Mo3Si4Ti2 (P2_1/c), (010) facet, 13.2 Å thick film
functional: r2SCAN+SOC
DOS within ~0.2 eV of EF: 0.613 states/eV per atom